Simulation summary

When Nb3Te (Pm-3n) is calculated with r²SCAN, from the Fermi surface, the mean plasma energy ħω_p is 4.64 eV.
When BaNdO(BO₃) (P-6m2, no. 187) is calculated with the free ion's multiplets, the effective paramagnetic moment μ_eff of the isolated f-electron ion at 300 K is 3.7 μB.
We ran r2SCAN on sodium strontium zirconium fluoride (Na₂SrZrF₈) (I422, no. 97) and found that its formation energy is -3.8 eV per atom.
We ran HSE06 on Na4TiO(PO4)2 (Aem2) and found that its calculated electronic band gap is 4.6 eV.
When RbGeBr3 (R3c) is calculated with r2SCAN, the high-frequency dielectric constant is 5.07.
We ran r2SCAN on delafossite CuRhO2 (R-3m) and found that its εs is 11.
We ran PET-OMat, anharmonic (SCPH), static frequency at 300 K (on a structure that the potential relaxed and DFT didn't) on Pb2AcF7 (I4/mmm) (temperature: 300) and found that its static ω(Γ) of the lowest optical branch at T = 300 K (SCPH, MLIP) is 34 cm-1.
When lithium zirconium phosphide (Li₂ZrP₂) (P-3m1, no. 164) is calculated with HSE06+D3, the calculated electronic band gap is 0.0 eV.
We ran r2SCAN on Ba₁₅Be₄O₁₂Te₇ (P-3m1, no. 164) and found that its ρ is 4.85 g/cc and its crystal binding energy relative to isolated atoms is 5.08 eV per atom.
We ran r²SCAN+rVV10 on NbSe₂I₂ (C2/m, no. 12) and found that its hole effective mass in the heaviest direction is 6.84 m_e, its VB1–VB2 splitting at the VBM is 0.74 eV, its minimum energy separation to the next conduction band for states near the CBM is 0.49 eV, its smallest separation ΔE_min to the next band for near-edge hole states is 0.53 eV, its magnitude of the exchange splitting of the conduction band edge is 0.00 eV and its magnitude of the exchange splitting of the valence band edge is 0.00 eV.
When silver lutetium telluride (AgLuTe₂) (R-3m, no. 166) is calculated with r2SCAN, the net magnetic moment μ is 0.0 μB/atom.
When Ga₂SiO₅ (Pnnm, no. 58) is calculated with r2SCAN, the hole effective mass in the heaviest direction is 15.5 m_e, the VB1–VB2 splitting at the VBM is 0.05 eV, the minimum energy separation to the next conduction band for states near the CBM is 2.31 eV, the smallest separation ΔE_min to the next band for near-edge hole states is 0.00 eV, the magnitude of the exchange splitting of the conduction band edge is 0.00 eV and the magnitude of the exchange splitting of the valence band edge is 0.00 eV.